First-principles data

| crystal | symmetry | theory | remark | volume [Å³ per atom] |
|---|---|---|---|---|
| BaPbO2 | No. 166 | PBEsol | doubtful | 23.5 |